DFT results

formula, space group, system, method, remark, result
CuAu-ordered Ga2AsP, P-4m2, -1.5% biaxial strain in the (001) plane, PBE+D3(BJ), -, volume 21.3 Å³ per atom
La3GeI5, "P-1, No. 2", -, HSE06@PBE, -, calculated smallest direct gap 0.923 eV
IrCo, R-3m, -0.75% biaxial strain in the (0001) plane, SevenNet-l3i5 (machine-learned potential), not the ground state, energy difference ΔE with respect to the unstrained lattice 3.215 meV/atom; direction-averaged in-plane stress σ_ip (positive for tension) -5.541 GPa
YFeAsS, "P4/nmm, No. 129", alternating spin-up and spin-down (001) planes, WC, -, net spin moment 0.00 Bohr magnetons per atom
PdPtCoMn, "Pmmm, No. 47", -, DFT (PBEsol), -, enthalpy of formation -0.11 eV atom⁻¹
Pt3Fe, "P4/mmm, No. 123", uniaxially strained by +0.8% along [001], DFT (PBEsol), -, mean lateral strain ε_lat -0.298 %
Li2GeWO6, "R-3, No. 148", (10-10)-plane biaxial strain: +1.2%, HSE06@PBE, -, calculated energy gap 4.14 eV
ordered HgSe0.5S0.5, "P-4m2, No. 115", at the lattice parameters of Cd2SeS, DFT (PBEsol), -, mean NN distance 2.559 Å; mean distance between the mercury site and the 4 closest atoms 2.581 Å